First-principles data

Compound, Space group, System, Method, Remark, ω_max(Γ) [1/cm]
SmMn2Si2, I4/mmm, -2% biaxial strain in the (001) plane, MACE-MPA-0 (machine-learned potential), without LO-TO splitting, 354
NiSb2, #58, -0.8% biaxial strain parallel to (010), PET-MAD-S 1.6 (machine-learned potential), without LO-TO splitting, 240